Simulation summary

At the a fit to the RPA's screening (on r2SCAN's bands) level, rhombohedral NaLaTi2O6 (R3) shows a screening wave vector of 1.42 Å⁻¹.
At the r2SCAN+U+rVV10 level, monoclinic VF4 (C2/c) shows an interlayer sliding barrier of 1.08 meV/Å² and a sliding barrier ΔE_slide (larger value if there are two inequivalent gaps) of 1.08 meV/Å².
At the HSE06 level, Ba2TeS (R-3m) shows a formation enthalpy of -2.1 eV/atom.
According to r2SCAN+rVV10, Th2HgTe (Fm-3m) has a magnetization M of 0.0 Bohr magnetons per atom.
At the r2SCAN+rVV10 level, Ba3ScRuAsO4 (P4/nmm) shows a ρ of 6.21 g cm⁻³, a crystal binding energy relative to isolated atoms of 5.86 eV/atom and a DOS at EF of 0.088 per eV per atom.
According to r2SCAN, tetragonal Ti2TaOs2Au2 (I4/mmm) has a magnetization M of 0.0 Bohr magnetons per atom.
According to r2SCANh, orthorhombic GdSn22TaO48 (Cmm2) (remark: the magnetic order is undecided) has a magnetization M of 0.1 Bohr magnetons per atom.
According to r2SCAN, Pb2Ho2O7 pyrochlore has a formation enthalpy of -2.3 eV/atom.
At the r2SCAN level, trigonal Zr30BeIn4CBi18 (P31m) shows a magnetization M of 0.0 Bohr magnetons per atom.
At the r2SCAN level, Mn2FeO5 (Cmcm) shows a G of 64 GPa and a Young's modulus of 172 GPa.
At the r2SCANh level, Mg6Zn8Ti9O32 (R-3m) shows a magnetization M of 0.0 Bohr magnetons per atom.
According to r2SCAN, cubic La3Y2Al3O12 (Ia-3d) has a formation enthalpy of -3.6 eV/atom.
At the r2SCAN level, Ni2VPb (I4/mmm) shows a K0 of 86 GPa.
According to r2SCAN+rVV10, a (10-1)-oriented surface of two-layer pseudowollastonite (CaSiO3) has a surface energy γ of 0.9 J/m^2.
According to r2SCAN, orthorhombic Sr5MoO8 (010) (Pnnm) (on: anion) has an adsorption energy of atomic hydrogen on a surface anion of -0.61 eV.
At the r2SCAN level, monoclinic NaLa2CoO6 (P2_1/c) shows a K0 of 111 GPa.